DFT results

hydroxylated monoclinic ZrO2(-111), with 4.5 bridging OH per nm², reaction O-H* + butanal → O-(butanal·H)*, 1.33 nm² cell; r2SCAN+rVV10; q_Bader of the reacting H atom at the transition state 0.62 e; q_Bader of the reacting C atom at the transition state 1.03 e
adsorbate-free amorphous HfO2, etch step *OH + *OH → *O + H2O(g) (H2O forming from OH and a neighbouring OH; once the site has reacted with 2 HF), periodic surface cell, 1.19 nm² in area; r2SCAN+rVV10 (remark: one patch of a glass that a learned potential made); q_Bader(H, reacting atom) at the TS 0.65 e
wurtzite CoO(0001) with 5.7 bridging OH per nm² (a model of native cobalt oxide), reaction O-H* + Ru(EtCp)2 → O-Ru(EtCp)* + EtCpH (Ru(EtCp)2 = bis(ethylcyclopentadienyl)ruthenium) at a full inhibitor layer of aniline (bound by aniline + OH* → C6H6N* + H2O; 3.6 per nm²), 1.40 nm² of surface per supercell; r2SCAN+rVV10 (remark: an unconfirmed saddle; other bonds change too); q_Bader of the reacting H atom at the transition state 0.41 e; q_Bader of the reacting Ru atom at the transition state 0.85 e; q_Bader of the reacting C atom at the transition state -0.21 e
amorphous TiO2 with 4.1 OH per nm², reaction O-H* + MoO2Cl2 → O-MoO2Cl* + HCl at a full inhibitor layer of butylphosphonic acid (bound by BuPO3H2 + OH* → PC4H10O3* + H2O; 3.4 per nm²), less one molecule per cell,, 1.46 nm² cell; r2SCAN+rVV10 (remark: an unconfirmed saddle; one patch of a glass that a learned potential made; the reference layer relaxed to a lower form); q_Bader of the reacting H atom at the transition state 0.46 e; q_Bader of the reacting Mo atom at the transition state 2.56 e; q_Bader of the reacting Cl atom at the transition state -0.49 e